In the lab, unstrained YAl2Si2 (CaAl2Si2 type, P-3m1) shows a band gap of 0 eV (a metal, no gap). PW91 predicts that YAl2Si2 (P-3m1) (+1.2% uniaxial strain along [1-100]) has a computed E$_{gap}$ of 0.00 eV.